First-principles data

* NbW4 (I4/m): PET-OMat-S (machine-learned potential) G_Hill 109.9 GPa, E_VRH 290.0 GPa, elastic constant C11 421.7 GPa, elastic constant C12 202.6 GPa, elastic constant C13 179.1 GPa, elastic constant C33 449.3 GPa
* Zr2WRu3Si3 (Amm2), -1.5% biaxial strain in the (001) plane: r2SCAN mean density of states in a window of roughly ±0.2 eV centred on EF 0.509 states/eV per atom, energy difference ΔE with respect to the unstrained lattice 8.370 meV per atom, direction-averaged in-plane stress σip (positive for tension) -6.069 GPa
* 2H-CuAlO2 (P63/mmc), +1.6% uniaxial strain along [11-20]: r2SCAN conduction-band effective mass 0.71 m_e
* GaCoSc2 (P4/mmm, tetragonal): HISS mean density of states in a window of roughly ±0.2 eV centred on EF 0.298 states/eV per atom, near-EF spin polarization -1.16 %, highest spin magnetic moment among all atomic sites 1.736 Bohr magnetons
* ZnPb2F6 (I4/mmm, tetragonal): r2SCAN ΔEf -2.6 eV/atom
* PdF2 (Fm-3m, cubic): LDA (VWN) (remark: doubtful: it includes the strain energy of another functional's geometry) energy relative to the rutile phase 202.3 meV per atom
* AgPt6Sc (P4/mmm, tetragonal): SevenNet-l3i5 (machine-learned potential) lowest ω_opt(Γ) (< 0 if imaginary) 73.97 cm-1
* PbCd2S3 (I4/mmm, tetragonal): r²SCAN-L (remark: doubtful: it includes the strain energy of another functional's geometry) ΔEf -0.7 eV/atom